{"formula": "SnPbTi2Zr2", "sg": "I4mm", "xc": "DFT (r2SCAN)", "density of states within about 0.2 eV of the Fermi level [states/eV per atom]": 1.066}
{"formula": "Ga2In2STe3", "sg": "Pm", "xc": "PET-MAD-S 1.6+D3(BJ) (machine-learned potential)", "bulk modulus [GPa]": 24}